Simulation summary

At the r2SCAN+rVV10 level, a freestanding ZrO2 membrane with (100) faces and 6 cation layers, derived from the monoclinic P21/c polymorph (2-by-1 cell, both faces clean) (remark: this method missed its lab check) shows a change from the bulk in the spacing between cation layers 1 and 2 (counted from the surface, mean of both faces) of -2.1 %, a change from the bulk in the spacing between cation layers 2 and 3 (counted from the surface, mean of both faces) of 0.3 % and a change from the bulk in the spacing between cation layers 3 and 4 (counted from the surface, mean of both faces) of -0.3 %.

According to PBEsol, the band of the antisymmetric Hf-O stretch of O bonded to two Hf (mixed with the skeletal bend at Hf bonded to seven O; one mode per cell) at the reacting site after the step O-H* + Hf(OMe)4 → O-Hf(OMe)3* + MeOH on hydroxylated monoclinic HfO2(-111) slab carrying 2.3 bridging and 2.3 terminal OH groups per square nanometer (1.3 nm² per periodic cell) (remark: the product may have lower forms) has a mean length of the stretching bonds of 1.937 Å.

According to LAK on r2SCAN geometries, the nearest metal to an H on metal at interstitial H (charge -1) in amorphous InGaZnO4 of low density (4.75 g/cm³) (remark: such values missed their lab check; a learned potential made the glass; most sites include a lasting rearrangement of the glass; most sites probably have a lower form) has a size of the quadrupole coupling C_Q of ⁶⁷Zn (mean over 7 sites where that is Zn) of 21.8 MHz, a size of the quadrupole coupling C_Q of ⁶⁷Zn (lowest of 7 sites where that is Zn) of 13.1 MHz, a size of the quadrupole coupling C_Q of ⁶⁷Zn (highest of 7 sites where that is Zn) of 53.6 MHz and a scatter (1σ) of the size of the quadrupole coupling C_Q of ⁶⁷Zn (over 7 sites where that is Zn) of 14.3 MHz.

According to RPBE//rev-vdW-DF2, the reaction MoF* → Mo* + F* on Mo(111) has an activation barrier from the adsorbed reactant of 0.42 eV.